## 3C-silicon carbide [F-43m], substitutional Ag on the Si site (AgSi), 3C polytype, charge -2, spin 1/2, about C3v symmetry, nucleus: C with 4 Si at 1.87 to 1.91 Å, 2.9 Å from the atom with the most spin, mean of 3 alike
r²SCAN on HSE06 geometries results
Voronoi spin population of the atom: 0.033 electrons

## ordered Hf<sub>0.5</sub>Zr<sub>0.5</sub>O<sub>2</sub> [Pc], W–Sc defect pair (WHf–ScHf), polar orthorhombic phase, Hf and Zr in alternate (001) planes, charge 0, spin 1/2, about C1 symmetry, nucleus: Sc with 7 O at 2.06 to 2.49 Å, part of the defect, 3.57 Å from the atom with the most spin
r²SCAN on HSE06 geometries results
Voronoi spin population of the atom: 0.001 electrons

## m-hafnium oxide, Zr–Zr defect pair (ZrHf–ZrHf), charge -1, spin 1/2, about C1 symmetry, nucleus: Zr with 7 O at 2.09 to 2.30 Å, part of the defect and with the most spin
PBEsol on HSE06 geometries results
Voronoi spin population of the atom: 0.257 electrons

## monoclinic zirconia [P2<sub>1</sub>/c], substitutional Ir on the Zr site (IrZr), charge +1, spin 1, about C1 symmetry, nucleus: Ir with 6 O at 1.85 to 2.05 Å, part of the defect and with the most spin
HSE06 results
remark: the ground state is unsure
Voronoi spin population of the atom: 1.264 electrons
s-projected spin magnetization within the atom's PAW sphere: 0.076 electrons
site-projected net spin of p character (PAW sphere): 0.010 electrons
d-projected spin magnetization within the atom's PAW sphere: 1.262 electrons
f-projected spin magnetization within the atom's PAW sphere: 0.001 electrons

## diamond cubic Si [Fd-3m], Ga on Si's site next to interstitial Mn, charge 0, spin 2, about Cs symmetry, nucleus: Si with 4 Si at 2.34 to 2.43 Å and 1 Mn at 2.45 Å, 2.45 Å from the atom with the most spin
r²SCAN on HSE06 geometries results
Voronoi spin population of the atom: 0.044 electrons